a substrate-free ZrO$_2$ film 12 cation layers thick, cut parallel to the (010) plane of the monoclinic P21/c crystal (without adsorbed species) was studied in r2SCAN+rVV10 (remark: not checked against measurements), where its mean surface M–(μ_2-O) bond distance equals 1.99 Å, its average net atomic charge (Bader) of surface oxygen with 2 cation neighbors equals -1.24 e, its mean surface M–(μ_4-O) bond distance equals 2.24 Å and its average net atomic charge (Bader) of surface oxygen with 4 cation neighbors equals -1.38 e. HfO$_2$ with the monoclinic P21/c crystal structure (+3% biaxial strain relative to the polar phase's (101) plane, lowest-energy orientation for this phase) was studied in r2SCAN+rVV10 (remark: not checked against measurements), where its short lattice constant of the pseudocubic cell equals 4.989 Å, its middle pseudocubic lattice parameter equals 5.115 Å and its length of the longest pseudocubic cell edge equals 5.169 Å. Within ωB97M-V/SMD//B3LYP-D4, the aqueous reaction Si(NH$_2$)$_3$-N(SiH$_3$)$_2$ + HF + H$_3$PO$_4$ (Si–N cleavage, silicon nitride cluster model) (associative mechanism, not the lowest pathway located, 3 additional explicit waters, preformed etchant complex at 1 mol/L) (remark: this method missed its lab check; ωB97M-V's Si-N barriers are far below those from measured etch rates) is found to have a Gibbs free energy of activation ΔG‡ at 25 °C for the greatest climb from the reactants or any previously reached minimum of 121.3 kJ mol⁻¹. P21/c Hf$_{0.5}$Zr$_{0.5}$O$_2$ with 6.25% of the cations replaced by Ge (on a (111) polar-phase template at -1% epitaxial strain, in its own energetically favored orientation, one Hf$_{15}$Zr$_{15}$Ge$_2$O$_{64}$ quasirandom configuration) was studied in DFT-r2SCAN (remark: not checked against measurements; the monoclinic phase is strongly distorted), where its mean strain-clamped static permittivity, electronic plus ionic equals 23.2, its low-frequency clamped dielectric constant normal to the film, long axis at about 55° and twofold axis at about 55° to the normal, normal within its acute angle equals 21.1, its one third of the trace of the optical dielectric tensor equals 4.67, its lowest principal static κ at fixed strain equals 16.3, its intermediate principal component of the static permittivity tensor (clamped) equals 23.0 and its largest principal static relative permittivity ε^S equals 30.4. h-BN-like AlN with 8.33% La substitution on the cation sublattice, layers constrained to be planar (pinned to the wurtzite polymorph's (0001) surface mesh, biaxial in-plane strain of +1%, cation disorder from a single Al$_{44}$La$_4$N$_{48}$ SQS) was studied in DFT-r2SCAN (remark: not checked against measurements), where its energy referenced to the wurtzite film equals 385.1 meV per formula unit. Within DFT-r2SCAN, Si substituting for Cu at the (111) coherent twin boundary in cubic Cu (Fm-3m) (remark: this method missed its lab check) is found to have a change in fault energy per 1% of sites, estimated for a dilute random solid solution of -4.9 mJ/m². Within optB88-vdW//r2SCAN+rVV10, a full inhibitor layer of tris(dimethylamino)(methyl)silane (bound by SiMe(NMe2)3 → SiC5H15N2* + C2H6N*) on bare W(110) (1.48 nm² cell, 1.3 molecules per nm²) (remark: r2SCAN+rVV10 missed its lab check on layers' densities and losses) is found to have a mean reaction energy, ΔE$_{rxn}$, per molecule of -2.87 eV and a ΔE$_r$ of re-attaching the weakest-held molecule of -2.29 eV. Within r2SCAN+rVV10, one NO molecule in SiOCN glass (H atomic fraction 11%, model stoichiometry Si$_{40}$O$_{40}$N$_{18}$C$_{10}$H$_{14}$) (guest stationary in the most stable position of one cell, its centre 2.84 Å from the nearest atom of the empty glass, nearest guest–host pair O–H at 2.57 Å) (remark: the glass is a bond-switching model; the search can miss sites where the gas takes an electron or reacts) is found to have a highest harmonic eigenfrequency of the guest with the glass immobilised of 1980 cm⁻¹, a 2nd highest harmonic vibrational wavenumber of the guest in the rigid glass of 120 cm⁻¹, a 3rd highest harmonic frequency from the guest-only partial Hessian of 90 cm⁻¹, a 4th highest harmonic frequency of the guest (host atoms fixed) of 80 cm⁻¹, a 5th highest harmonic frequency of the guest (host atoms fixed) of 60 cm⁻¹ and a 6th highest harmonic frequency of the guest (host atoms fixed) of 40 cm⁻¹. the gas-phase reaction Al(tBu)3 + HF → Al(tBu)2F + isobutane was studied in transition-state theory on r2SCAN-D4//PBE0-D3(BJ) (remark: not checked against measurements; the reactants first form a complex; the barrier from the reactants' complex may be much higher; at the collision or kT/h limit), where its log10(k′/s⁻¹), with k′ the pseudo-first-order rate constant at 100 Pa co-reactant and 200 °C equals 7.0. an O vacancy with 2 of its neighboring O swapped for 2 N, near the a-Al$_2$O$_3$/a-InGaZnO$_4$ interface (in the amorphous Al$_2$O$_3$, 2.0 Å away from interface 1) was studied in DFT-HSE06 (remark: one site in one model), where its net spin moment of the cell at charge +4 equals 2 μB and its highest Hirshfeld atomic spin density, on N, q = +4 equals 1.22 μB. Rh self-diffusion along the coincidence interface of Rh(111) with O-terminated α-quartz SiO2(0001) (periodic interface cell with 13:4 surface cells, 13.9° between the lattices, SiO$_2$ strain -1.5% × -1.5%) was studied in DFT-PBEsol (remark: the same calculation in r2SCAN missed its lab check; an idealized interface; metastable, as the host can rebuild around the defect), where its SIA formation energy of Rh equals 1.12 eV. Within HSE06 ΔSCF on r2SCAN geometries, the nearest metal to an H on metal at an O vacancy holding one H (charge -1; with two electrons trapped on metals) in amorphous In-Ga-Zn-O (In:Ga:Zn = 1:3:6) (remark: not checked against measurements; a learned potential made the glass; without the cell's charged background, about 0.2 eV higher per unit of positive charge; some sites may ionize in a larger cell; most sites are probably less stable than at charge +1) is found to have an avg. ΔBE(Ga 2p) (6 Ga sites, vs. mean Ga BE of the defect-free film) of 0.18 eV, a minimum Ga 2p core-level shift (CLS) across 6 Ga sites, referenced to the mean Ga binding energy in the defect-free film of -0.25 eV and a XPS binding-energy shift of Ga 2p from the gallium average in the defect-free film (highest value among 6 sites where the probed atom is Ga) of 0.53 eV.